Calculated properties

monoclinic Sn2Ge2SSe7 (Pm, no. 6), Al_Ge (next to 2 S and 4 Se), substitution level 1/4
functional: r2SCAN+D3(BJ)
remark: doubtful: it relaxed to a cell whose proportions differ from the given one's by over 8%
substitutional energy: -1.50 eV

rhombohedral Ba4N2FBr (R-3m, no. 166), S_N, substitution level 1/8
functional: hybrid DFT (HSE06)
remark: doubtful: it includes the strain energy of another functional's geometry
substitutional energy: -2.19 eV

trigonal Ga2InP3 (P3m1, no. 156), Si_Ga (site 3 of 4), substitution level 1/12
functional: DFT (PBEsol)
substitutional energy: 1.25 eV

SrCu2O3 (Pmmn), As substituting for O (6-fold site), 1 in 24
functional: SOGGA
remark: doubtful: it includes the strain energy of another functional's geometry
substitutional energy: 5.51 eV

monoclinic trilithium niobate (Li3NbO4) (P2/c, no. 13), Pb_Li (site 2 of 3), substitution level 1/12
functional: TM
remark: doubtful: it includes the strain energy of another functional's geometry
substitutional energy: 5.98 eV

tetragonal Nb4Ta3Zr (P4/mmm, no. 123), Hf_Zr, substitution level 1/4
functional: MACE-MPA-0 (machine-learned potential)
substitutional energy: -0.05 eV

3C-carborundum (F-43m, no. 216), Fe_Si, substitution level 1/27
functional: hybrid DFT (HSE06)
substitutional energy: 4.15 eV

trigonal MoZrSe3Te (P3m1, no. 156), Sb_Se (site 2 of 3), substitution level 1/12
functional: PET-OMAD-S (machine-learned potential)
remark: doubtful: it includes the strain energy of another functional's geometry
substitutional energy: 1.44 eV